DFT results

Within PBEsol+DMFT at 600 K with a fixed double counting, NiCo4 (space group I4/m) (double counting: fixed, bands: pbesol, kelvin: 600) is found to have a magnetic-ion share of the DMFT DOS at the gap edge where that share is smaller (0 if gapless or if a wide band sets the gap) of 0.00 %.
Y3SbAs2 (space group P-3m1) was studied in r2SCAN, where its crystallographic density Dx equals 5.66 g/cc, its cohesive energy Ec equals 5.10 eV atom⁻¹ and its electronic DOS g(EF) equals 0.11 per eV per atom.